First-principles data

## Re₄TiSc in No. 216, cell parameters taken from ScTiMn₄
MS1 results
density of states within about 0.2 eV of the Fermi energy: 0.768 states/eV per atom

## RuNb₂TiN₂ in No. 44, cell parameters taken from TiMo₂RuN₂
r²SCAN results
density of states within about 0.2 eV of the Fermi energy: 0.434 states/eV per atom
direction-averaged Drude plasma frequency: 3.075 eV
(ρλ)_avg over directions: 16.85 10⁻¹⁶ Ω m²

## Ag₄SrSb₂ in No. 166
r2SCAN+SOC results
density of states within about 0.2 eV of the Fermi energy: 0.127 states/eV per atom

## NiNbSi in No. 139
HSE results
density of states within about 0.2 eV of the Fermi energy: 0.511 states/eV per atom

## GaIn₃Y₄Se₂ in No. 6, +2.4% axial strain in the [010] direction
r2SCAN+SOC results
density of states within about 0.2 eV of the Fermi energy: 0.214 states/eV per atom
elastic strain energy: 4.459 meV per atom
uniaxial stress (+ tensile, − compressive): 2.412 GPa

## ScInBiO2 in I4mm
rMS-RPBEl results
density of states within about 0.2 eV of the Fermi energy: 0.220 states/eV per atom

## IrPt₃Si₂ in No. 8
vdW-DF-cx results
density of states within about 0.2 eV of the Fermi energy: 0.184 states/eV per atom

## V3RuN in Pm-3m
HSE12s results
density of states within about 0.2 eV of the Fermi energy: 0.642 states/eV per atom

## Ag₄PdCu in No. 47
HSE results
remark: doubtful
density of states within about 0.2 eV of the Fermi energy: 0.210 states/eV per atom

## NbYSi in No. 129
OFR2 results
density of states within about 0.2 eV of the Fermi energy: 1.038 states/eV per atom

## Mn2CoGe in F-43m, +0.75% uniaxial strain along [001]
r²SCAN results
density of states within about 0.2 eV of the Fermi energy: 0.449 states/eV per atom
mean carrier speed at the Fermi energy: 4.264 10⁵ m/s
spin polarization around the Fermi energy: -17.27 %
highest spin moment of any atom: 3.845 μ_B
elastic strain energy: 0.021 meV per atom
uniaxial stress (+ tensile, − compressive): 0.026 GPa

## CdRh in No. 198
AM05 results
density of states within about 0.2 eV of the Fermi energy: 1.004 states/eV per atom

## L12 YAl₃ in No. 221
WC results
density of states within about 0.2 eV of the Fermi energy: 0.307 states/eV per atom
mean carrier speed at the Fermi energy: 7.890 10⁵ m/s

## AuSr₂ in No. 58
AM05 results
density of states within about 0.2 eV of the Fermi energy: 0.596 states/eV per atom

## SnCuPdSc in No. 216
DFT-LDA results
density of states within about 0.2 eV of the Fermi energy: 0.352 states/eV per atom
mean carrier speed at the Fermi energy: 5.400 10⁵ m/s
modulus of rigidity (Hill average): 36.83 GPa
E_VRH: 101.7 GPa
elastic stiffness coefficient c11: 157.1 GPa
elastic stiffness coefficient c12: 134.2 GPa

## CsCl-type nickel monoaluminide, sheared by +2.25% between the [001] and [110] axes
HSE results
density of states within about 0.2 eV of the Fermi energy: 0.300 states/eV per atom
mean carrier speed at the Fermi energy: 9.633 10⁵ m/s
elastic strain energy: 2.277 meV per atom
tangential stress: 2.752 GPa

## NbZnF₆ in No. 149, pressure: 15 GPa
MS1 results
density of states within about 0.2 eV of the Fermi energy: 1.139 states/eV per atom

## CSi₂ in No. 44
r²SCAN results
density of states within about 0.2 eV of the Fermi energy: 0.126 states/eV per atom

## ZrNi2P2 in I4/mmm, +0.5% biaxial strain in the (100) plane
GGA-PBEsol results
density of states within about 0.2 eV of the Fermi energy: 0.393 states/eV per atom
elastic strain energy: 0.745 meV per atom
mean in-plane stress σ∥ (positive = tensile): 1.699 GPa

## Mo₅Ti₃ in No. 229
r2SCAN+SOC results
density of states within about 0.2 eV of the Fermi energy: 1.289 states/eV per atom

## Ag₄PdRh in No. 47
WC results
density of states within about 0.2 eV of the Fermi energy: 0.581 states/eV per atom
spin polarization around the Fermi energy: -22.67 %
highest spin moment of any atom: 0.444 μ_B

## AlGa₂N₂P in No. 156, +2% biaxial strain in (112̄0), no Poisson relaxation
r²SCAN results
density of states within about 0.2 eV of the Fermi energy: 0.059 states/eV per atom
direction-averaged Drude plasma frequency: 1.729 eV
(ρλ)_avg over directions: 87.91 10⁻¹⁶ Ω m²
elastic strain energy: 11.49 meV per atom
mean in-plane stress σ∥ (positive = tensile): 6.421 GPa

## SnCoO₂ in No. 194, cell parameters taken from CrSnO₂
MVS results
density of states within about 0.2 eV of the Fermi energy: 0.216 states/eV per atom

## Cu3Au-type Pt₃Ti
MS-PBEl results
remark: doubtful
density of states within about 0.2 eV of the Fermi energy: 0.349 states/eV per atom

## CuRu in No. 129
r²SCAN results
density of states within about 0.2 eV of the Fermi energy: 0.817 states/eV per atom
mean carrier speed at the Fermi energy: 4.487 10⁵ m/s
direction-averaged Drude plasma frequency: 6.458 eV
in-plane Drude plasma frequency: 7.141 eV
ħω_p,c: 4.812 eV
(ρλ)_avg over directions: 6.244 10⁻¹⁶ Ω m²

## WScO₄ in No. 65
GGA-PBEsol results
remark: doubtful
density of states within about 0.2 eV of the Fermi energy: 0.338 states/eV per atom

## Cd₆PtPdSr₂ in No. 38
BEEF-vdW results
remark: doubtful
density of states within about 0.2 eV of the Fermi energy: 0.503 states/eV per atom

## Ta2NbRu in P4/mmm
OFR2 results
density of states within about 0.2 eV of the Fermi energy: 0.497 states/eV per atom
mean carrier speed at the Fermi energy: 5.600 10⁵ m/s

## PdV₈ in No. 139, pressure: 3 GPa
r2SCAN+SOC results
density of states within about 0.2 eV of the Fermi energy: 0.986 states/eV per atom

## lead dioxide (PbO₂) in No. 12, +1% axial strain in the [010] direction
rev-vdW-DF2 results
density of states within about 0.2 eV of the Fermi energy: 0.139 states/eV per atom

## Cu₄PdSb in No. 216, pressure: 8 GPa
GGA-PBEsol results
density of states within about 0.2 eV of the Fermi energy: 0.376 states/eV per atom

## CuSrAsF in No. 129, sheared by +3.38% between the [100] and [001] axes
GGA-PBEsol results
density of states within about 0.2 eV of the Fermi energy: 0.365 states/eV per atom
elastic strain energy: 2.580 meV per atom
tangential stress: 1.391 GPa